Simulation summary

| Compound | Symmetry | Method | Remark | Mixing enthalpy with respect to Immm Au$_{4}$Li$_{3}$ and Immm Au$_{4}$Pd$_{3}$ [meV/atom] |
|---|---|---|---|---|
| orthorhombic Au$_{4}$Li$_{2}$Pd | Immm | r²SCAN+SOC | doubtful: it includes the strain energy of another functional's geometry | -20.91 |